Simulation summary

PET-OMAD-S (machine-learned potential) run on HfNb2B4 (Immm), (100) surface, 7.9 Å film finished: surface energy = 3.46 J/m²
r²SCAN+SOC run on D1a MoNi₄, (101) surface plane, 11.9 Å slab (remark: doubtful: it includes the strain energy of another functional's geometry) finished: surface energy = 2.99 J/m²